DFT results

| crystal | case | method | remark | initial-state contribution to the O 1s binding energy shift from the average over O atoms in the defect-free film [eV] | change in the atom's initial-state O 1s binding energy on introducing the defect [eV] |
|---|---|---|---|---|---|
| amorphous InGaZnO4 (cooled at 3 K/ps) | O atom (bonded to 2 Ga and 2 Zn; 3.15 Å from the defect) at an O vacancy (charge 0; the missing O was bonded to 2 In, 1 Ga and 1 Zn; nearest metals Ga at 1.5 Å, Zn at 1.8 Å, In at 2.0 Å, In at 2.5 Å and Zn at 3.3 Å) | r²SCAN | not checked against measurements; a learned potential made the glass; with the core hole its sign may differ | 0.40 | -0.02 |
| amorphous In-Ga-O with In:Ga = 1:1 | O atom (bonded to 3 In and 1 Ga; 3.83 Å from the defect) at an O vacancy holding two H (charge 0; as two H on metals; the missing O was bonded to 1 In and 2 Ga; nearest metals Ga at 1.9 Å, Ga at 2.0 Å, In at 2.2 Å, In at 3.5 Å and Ga at 3.7 Å) | r²SCAN | not checked against measurements; a learned potential made the glass; with the core hole its sign may differ | 0.51 | 0.06 |
| amorphous In-Ga-Zn oxide (In:Ga:Zn = 1:1:2) | O atom (bonded to 3 In; 3.09 Å from the defect) at an O vacancy holding one H (charge +1; as H on metal; the missing O was bonded to 1 In, 1 Ga and 2 Zn; nearest metals Zn at 1.9 Å, Zn at 1.9 Å, In at 2.3 Å, Ga at 2.9 Å and Ga at 3.6 Å) | r²SCAN | not checked against measurements; a learned potential made the glass; without the cell's charged background, about 0.2 eV higher per unit of positive charge; with the core hole its sign may differ | -0.08 | 0.19 |
| amorphous InGaZnO_x (In/Ga/Zn molar ratio 4/2/3) | O atom (bonded to 1 In, 1 Ga and 1 Zn; 2.80 Å from the defect) at interstitial H (charge -1; as H on metal; nearest metals Zn at 1.7 Å, In at 2.0 Å, Ga at 2.5 Å, Zn at 3.0 Å and In at 3.1 Å) | r²SCAN | not checked against measurements; a learned potential made the glass; usually not the lowest form at this charge; includes a lasting rearrangement of the glass; without the cell's charged background, about 0.2 eV higher per unit of positive charge; with the core hole its sign may differ | -0.30 | -0.34 |
| amorphous In-Zn-O with In:Zn = 1:1 | O atom (bonded to 2 In and 2 Zn; 3.08 Å from the defect) at an O vacancy holding two H (charge +2; as one H on metal and a hydroxyl; the missing O was bonded to 2 In and 1 Zn; nearest metals Zn at 1.9 Å, In at 2.0 Å, In at 2.3 Å, In at 3.2 Å and In at 3.4 Å) | r²SCAN | not checked against measurements; a learned potential made the glass; without the cell's charged background, about 0.2 eV higher per unit of positive charge; with the core hole its sign may differ | 0.38 | 0.14 |
| amorphous In-Ga-Zn oxide (In:Ga:Zn = 3:2:1) | O atom (neighbours In at 2.13 Å (which has 5 O), Zn at 2.15 Å (4 O), In at 2.17 Å (5 O), In at 2.18 Å (5 O); 2.94 Å from the defect) at an O vacancy holding one H (charge -1; as H on metal; the missing O was bonded to 3 In and 1 Ga; nearest metals Ga at 2.0 Å, In at 2.3 Å, In at 2.3 Å, In at 2.8 Å and Zn at 3.5 Å) | r²SCAN | not checked against measurements; a learned potential made the glass; it may ionize in a larger cell; metals trap two of the electrons, and in HSE06 such forms are almost never as stable as charge +1; includes a lasting rearrangement of the glass; without the cell's charged background, about 0.2 eV higher per unit of positive charge; with the core hole its sign may differ | 0.37 | 0.51 |
| amorphous Ga-Zn-O with Ga:Zn = 1:2 | O atom (bonded to 1 Ga and 2 Zn; 3.75 Å from the defect) at interstitial H (charge +1; as a hydroxyl; nearest metals Ga at 2.4 Å, Zn at 2.5 Å, Zn at 2.6 Å, Ga at 2.8 Å and Zn at 3.1 Å) | r²SCAN | not checked against measurements; a learned potential made the glass; without the cell's charged background, about 0.2 eV higher per unit of positive charge; with the core hole its sign may differ | -0.19 | 0.25 |
| amorphous InGaZnO_x (In/Ga/Zn molar ratio 2/1/1) | O atom (bonded to 3 In and 1 Zn; 3.44 Å from the defect) at an O vacancy (charge 0; the missing O was bonded to 2 In, 1 Ga and 1 Zn; nearest metals Zn at 1.4 Å, In at 2.3 Å, In at 2.4 Å, Ga at 2.4 Å and Zn at 3.5 Å) | r²SCAN | not checked against measurements; a learned potential made the glass; it may ionize in a larger cell; with the core hole its sign may differ | 0.09 | 0.17 |
| amorphous Ga2O3 | O atom (bonded to 3 Ga; 3.08 Å from the defect) at an O vacancy (charge 0; the missing O was bonded to 3 Ga; nearest metals Ga at 1.3 Å, Ga at 1.7 Å, Ga at 2.4 Å, Ga at 3.3 Å and Ga at 3.7 Å) | r²SCAN | not checked against measurements; a learned potential made the glass; with the core hole its sign may differ | 0.16 | -0.07 |
| amorphous Ga-Zn-O with Ga:Zn = 1:1 | O atom (bonded to 1 Ga and 2 Zn; 3.68 Å from the defect) at an O vacancy (charge +2; the missing O was bonded to 1 Ga and 2 Zn; nearest metals Ga at 1.8 Å, Zn at 2.1 Å, Zn at 2.2 Å, Ga at 3.2 Å and Zn at 3.5 Å) | r²SCAN | not checked against measurements; a learned potential made the glass; without the cell's charged background, about 0.2 eV higher per unit of positive charge; with the core hole its sign may differ | -0.42 | -0.10 |
| amorphous In-Ga-Zn oxide (In:Ga:Zn = 2:2:1) | O atom (bonded to 4 In and 1 Ga; 3.06 Å from the defect) at interstitial H (charge -1; as H on metal; nearest metals Zn at 1.6 Å, In at 2.1 Å, Ga at 2.7 Å, In at 2.8 Å and In at 3.3 Å) | r²SCAN | not checked against measurements; a learned potential made the glass; usually not the lowest form at this charge; includes a lasting rearrangement of the glass; without the cell's charged background, about 0.2 eV higher per unit of positive charge; with the core hole its sign may differ | 0.04 | -0.16 |
| amorphous InGaZnO_x (In/Ga/Zn molar ratio 1/3/2) | O atom (bonded to 2 Ga and 1 Zn; 2.58 Å from the defect) at an O vacancy (charge 0; the missing O was bonded to 2 Ga and 1 Zn; nearest metals Ga at 1.5 Å, Ga at 1.8 Å, Zn at 2.7 Å, Ga at 3.4 Å and Zn at 3.5 Å) | r²SCAN | not checked against measurements; a learned potential made the glass; with the core hole its sign may differ | 0.16 | 0.14 |